Simulation summary

tetragonal AuSn3Sr2Zn4 (space group P-4m2) by LDA => DOS within ~0.4 eV of E_F 0.337 states/eV per atom